First-principles data

Q: What does PET-OMAD-S (machine-learned potential) give for Al3AsSb2 (P3m1) (-3% uniaxial strain along [0001])?
A: The energy relative to the unstrained cell is 7.280 meV/atom and the uniaxial stress, positive in tension is -2.846 GPa.